First-principles data

At the r²SCAN level, Sr2NiCu3Sn4 (space group P-4m2, #115) shows an E_f of -0.36 eV atom⁻¹.

According to r²SCAN, TaNiPt2 (space group Pmmn, #59) has an E_f of -0.70 eV atom⁻¹.